| Crystal | Symmetry | Case | Theory | Remark | Result |
|---|---|---|---|---|---|
| an extra Fe atom in fluorosilicate glass (SiOF) with 7% F | - | charge 0, mean over cells' lowest sites | r2SCAN | the glass is a bond-switching model | Fe Bader charge 1.07 e; total spin moment of the cell 4 Bohr magnetons |
| tetragonal Ta | P42/mnm, #136 | Fe diffusing interstitially | r2SCAN | - | Bader atomic charge of iron in the transition-state configuration -1.28 e; magnetic moment of Fe at the transition state 0.29 Bohr magnetons; transition-state relaxation volume 14.9 Å^3; d_min(Fe-Ta) at the TS 2.22 Å |